Calculated properties

ωB97M-V/C-PCM//B3LYP-D4 with no outer waters gives the formation of [MoO₂(C₆H₅O)(OH)(H₂O)₂] from [MoO₂(OH)₂(H₂O)] and C₆H₆O in aqueous solution (ligand, in any protonation state: phenolate) (remark: not checked against measurements, and ωB97M-V/SMD's mean absolute error on binding constants is 8.1 log units) a log10 equilibrium constant (25 °C) of -2.7. PBE0-D3(BJ)/SMD//B3LYP-D4 with no outer waters gives the aqueous equilibrium [TaO(OH)4(H2O)]⁻ + C3H4O4 ⇌ [TaO(C3H2O4)(OH)2(H2O)]⁻ + 2 H2O (ligand, in any protonation state: malonate) (remark: not checked against measurements, and ωB97M-V/SMD's mean absolute error on binding constants is 8.1 log units) a log10 equilibrium constant (25 °C) of 13.1. DLPNO-CCSD(T)/CBS//B3LYP-D4 plus ωB97M-V/SMD solvation with no outer waters gives the aqueous equilibrium [MoO4]²⁻ + C2H5NO2 ⇌ [MoO3(C2H3NO2)]²⁻ + H2O (ligand, in any protonation state: acetohydroxamate) (remark: not checked against measurements, and ωB97M-V/SMD's mean absolute error on binding constants is 8.1 log units) a log10 equilibrium constant (25 °C) of 4.1. ωB97M-V/SMD//B3LYP-D4 with no outer waters predicts that [As(OH)₃](aq) + C₃H₄O₄(aq) = [As(C₃H₃O₄)(OH)₂](aq) + H₂O (ligand, in any protonation state: malonate) (remark: not checked against measurements, and ωB97M-V/SMD's mean absolute error on binding constants is 8.1 log units) has a log10 equilibrium constant (25 °C) of -1.5 and a Δ_rG⦵(25 °C) of 8.6 kJ/mol. LC-ωPBE-D3(BJ)/SMD//B3LYP-D4 with no outer waters gives the aqueous ligand substitution [B(HO₂)(OH)₃]⁻ + H₂O₂ → [B(HO₂)₂(OH)₂]⁻ + H₂O (ligand, in any protonation state: peroxide) (remark: not checked against measurements, and ωB97M-V/SMD's mean absolute error on binding constants is 8.1 log units) a log10 equilibrium constant (25 °C) of 0.5. r²SCAN-D4/SMD//B3LYP-D4 with no outer waters predicts that the aqueous ligand substitution [WF₆(OH)]⁻ + HF → [WF₇]⁻ + H₂O (remark: not checked against measurements, and ωB97M-V/SMD's mean absolute error on binding constants is 8.1 log units) has a log10 equilibrium constant (25 °C) of 2.9. PBE0-D3(BJ)/SMD//B3LYP-D4 with no outer waters predicts that the reaction [TaO(OH)₃(H₂O)₂] + C₂H₈O₇P₂ ⇌ [Ta(C₂H₆O₇P₂)(OH)₃(H₂O)] + 2 H₂O in aqueous solution (ligand, in any protonation state: 1-hydroxyethane-1,1-diphosphonate) (remark: not checked against measurements, and ωB97M-V/SMD's mean absolute error on binding constants is 8.1 log units) has a log10 equilibrium constant (25 °C) of 17.3. ωB97M-V/SMD//B3LYP-D4 with no outer waters and a literature proton hydration energy gives the aqueous equilibrium [WO(OH)3(H2O)2] + Cl⁻ + H⁺ ⇌ [WOCl(OH)2(H2O)2] + H2O (remark: not checked against measurements, and ωB97M-V/SMD's mean absolute error on binding constants is 8.1 log units) a log10 equilibrium constant (25 °C) of 7.9 and a Δ_rG⦵(25 °C) of -45.3 kJ/mol. r²SCAN-D4/SMD//B3LYP-D4 with no outer waters and a literature proton hydration energy predicts that the aqueous equilibrium [TiO(H2O)5]²⁺ + NO3⁻ + H⁺ ⇌ [Ti(NO3)(OH)(H2O)4]²⁺ + H2O (ligand, in any protonation state: nitrate) (remark: not checked against measurements, and ωB97M-V/SMD's mean absolute error on binding constants is 8.1 log units) has a log10 equilibrium constant (25 °C) of -3.4. r²SCAN-D4/SMD//B3LYP-D4 with 12 explicit outer waters predicts that the aqueous equilibrium [Sb(HO2)2(OH)4]⁻ + H2O2 ⇌ [Sb(HO2)3(OH)3]⁻ + H2O (ligand, in any protonation state: peroxide) (remark: not checked against measurements, and ωB97M-V/SMD's mean absolute error on binding constants is 1.8 log units) has a log10 equilibrium constant (25 °C) of -1.0. LC-ωPBE-D3(BJ)/SMD//B3LYP-D4 with no outer waters gives the aqueous equilibrium [Ge(OH)6]²⁻ + HF ⇌ [GeF(OH)5]²⁻ + H2O (remark: not checked against measurements, and ωB97M-V/SMD's mean absolute error on binding constants is 8.1 log units) a log10 equilibrium constant (25 °C) of 11.8. PBE0-D3(BJ)/SMD//B3LYP-D4 with 12 explicit outer waters gives the reaction [NbO(OH)₃(H₂O)₂] + C₆H₆O₂ ⇌ [NbO(C₆H₅O₂)(OH)₂(H₂O)] + 2 H₂O in aqueous solution (ligand, in any protonation state: catecholate) (remark: not checked against measurements, and ωB97M-V/SMD's mean absolute error on binding constants is 1.8 log units) a log10 equilibrium constant (25 °C) of 6.4. PBE0-D3(BJ)/SMD//B3LYP-D4 with 12 explicit outer waters gives [As(OH)₃](aq) + C₂H₅NO₂(aq) = [As(C₂H₄NO₂)(OH)₂](aq) + H₂O (ligand, in any protonation state: glycinate) (remark: not checked against measurements, and ωB97M-V/SMD's mean absolute error on binding constants is 1.8 log units; a structure keeps a stray imaginary mode) a log10 equilibrium constant (25 °C) of -5.9. ωB97M-V/C-PCM//B3LYP-D4 with no outer waters predicts that the ligand exchange reaction [TiO(H₂O)₅]²⁺ + H₄SiO₄ → [Ti(H₃SiO₄)(OH)(H₂O)₄]²⁺ + H₂O in water (ligand, in any protonation state: silicate) (remark: not checked against measurements, and ωB97M-V/SMD's mean absolute error on binding constants is 8.1 log units) has a log10 equilibrium constant (25 °C) of 1.4. DLPNO-CCSD(T)/CBS//B3LYP-D4 plus ωB97M-V/SMD solvation with no outer waters and a literature proton hydration energy gives Sb(OH)₆- + Cl- + H+ = SbCl(OH)₅- + H₂O (aqueous) (remark: not checked against measurements, and ωB97M-V/SMD's mean absolute error on binding constants is 8.1 log units) a log10 equilibrium constant (25 °C) of 10.1. r²SCAN-D4/SMD//B3LYP-D4 with no outer waters gives the reaction [Hf(OH)₄(H₂O)₂] + C₆H₆O₂ ⇌ [Hf(C₆H₄O₂)(OH)₂(H₂O)₂] + 2 H₂O in aqueous solution (ligand, in any protonation state: catecholate) (remark: not checked against measurements, and ωB97M-V/SMD's mean absolute error on binding constants is 8.1 log units) a log10 equilibrium constant (25 °C) of 5.8.